The F-Ti pair (F_{O}–Ti_{Hf}) in ordered Hf0.5Zr0.5O2 (space group #7) (polar orthorhombic phase, Hf and Zr in alternate (001) planes, charge +2, spin 1/2, on the O site with 1 Hf and 2 Zr at a mean 2.11 Å, about C1 symmetry, nucleus: Hf with 7 O at 2.11 to 2.22 Å, 2.16 Å from the atom with the most spin) was studied in HSE06, where its Voronoi atomic spin population ρ equals -0.007 electrons, its integrated p spin density inside the atomic PAW sphere equals -0.001 electrons and its d-orbital spin population in the atom's PAW sphere equals -0.006 electrons.
Within collision-limit rate theory on r²SCAN-D4//ωB97X-D3(BJ), the gas-phase ligand exchange TiH3I + BH3 → TiH4 + BH2I (remark: not checked against measurements; no saddle was found, and the real rate may be far lower; the pair may be trapped as a complex) is found to have an upper-bound log₁₀[k∞(100 °C)/(cm³ molec⁻¹ s⁻¹)] of -27.6, an upper-bound log₁₀[k∞(200 °C)/(cm³ molec⁻¹ s⁻¹)] of -23.7, an upper-bound log₁₀[k∞(300 °C)/(cm³ molec⁻¹ s⁻¹)] of -21.2 and an upper-bound log₁₀[k∞(400 °C)/(cm³ molec⁻¹ s⁻¹)] of -19.4.
The etch step (*O)(*Si)(*SiF)SiF + HF(g) → (*O)(*Si)SiF2 + *SiHF (HF breaking the Si-Si dimer bond; O inserted in one of its back bonds) on Si(100)-(2×1):F with one F per dimer atom (supercell cross-section 1.18 nm²) was studied in HSE06-D3(BJ)//r²SCAN+rVV10 with a ωB97M-V cluster correction (remark: r2SCAN+rVV10 missed its lab check on barriers), where its forward barrier from the adsorbed state equals 1.73 eV.
Within r²SCAN+rVV10, a C atom (in C2H5Zn; bonded to 2 H, C and Zn) of the adsorbed product of the step ZnEt2 → ZnEt* + Et* on bare Cu(100) (coverage 0.99 per nm²) (remark: the product may have lower forms) is found to have an interatomic distance between bonded C and H atoms of 1.09 angstrom, a d(C–C) of 1.53 angstrom, an interatomic distance between bonded C and Zn atoms of 1.97 angstrom and a height relative to the topmost heavy atom of the surface before adsorption of 3.7 angstrom.
the gas-phase oxidative addition of HCl to Ru(PF3)4 to form RuHCl(PF3)4 was studied in ωB97X-D3(BJ), where its net atomic charge of Ru in the product from Hirshfeld population analysis equals 0.01 e.
rupture of the silicon–oxygen bond of the low-k organosilicate model compound Si(CH3)(OH)2-OSiH3 by the F⁻ anion in an aqueous medium (explicit solvation by 2 further H2O, 1 mol dm⁻³ etchant, by an associative mechanism) was studied in r²SCAN-D4/SMD//B3LYP-D4 (remark: this method missed its lab check), where its free energy of the pre-reaction complex with respect to the isolated reactants at 25 °C equals -3.7 kJ/mol, its free energy of the Si–F bond-forming transition state TS1 relative to the isolated reactants at 25 °C equals 38.0 kJ/mol, its Gibbs free energy of the intermediate (adduct) relative to the separated reactants at 25 °C equals 23.7 kJ/mol, its Gibbs free energy of TS2 (Si–O bond cleavage) relative to the separated reactants at 25 °C equals 41.7 kJ/mol and its product-complex free energy at 25 °C, referenced to the free reactants equals 4.5 kJ/mol.
The etch step *GaF2 + *N + HF(g) + H2O(g) → *GaF2-F + *N-H + H2O(g), where F is shared with Ga (HF splitting its H-F bond over GaF2 and N, with H2O as the proton's relay) on GaN(0001) with 75 % F coverage relative to top-layer Ga (1.05 nm^2 surface supercell) was studied in r²SCAN+rVV10 (remark: not checked against measurements; the polar slab has an unscreened field), where its pre-reaction coadsorption energy of both molecules, negative when bound equals -3.26 eV.
GaSb (space group #216) ([211] tensile deformation with full transverse and shear relaxation) was studied in r2SCAN, where its elastic strain energy per atom under a tensile strain of 1% equals 0.8 meV atom⁻¹, its elastic strain energy per atom under a tensile strain of 2.5% equals 4.8 meV atom⁻¹, its elastic strain energy per atom under a tensile strain of 5% equals 18.9 meV atom⁻¹, its elastic strain energy per atom under a tensile strain of 7.5% equals 41.2 meV atom⁻¹, its elastic strain energy per atom under a tensile strain of 10% equals 70.2 meV atom⁻¹ and its elastic strain energy per atom under a tensile strain of 12.5% equals 104.7 meV atom⁻¹.